DFT results

When a 2D form of Pt3S2Te4 is calculated with r²SCAN, the electron affinity is 4.32 eV.

We ran GGA-PBEsol on the HgZn3S3Se(11-20) surface (space group R3m) (5.9 Å film) and found that its electron affinity is 4.07 eV.

We ran SevenNet-l3i5 (machine-learned potential) on a silver substitutional on tin in NiAs-type PtSn (space group P6_3/mmc) (1 in 16) and found that its substitution energy is 1.22 eV.

We ran HSE06 on the Ti3VC2P2(11-20) surface (space group P3m1) (7.8 Å film) and found that its density of states within about 0.2 eV of the Fermi level is 0.253 states/eV per atom.